NaSrCuF6 (P312), neutral F vacancy, 27-atom cell, from the pure elements
functional: DFT (PBEsol)
formation energy: 2.13 eV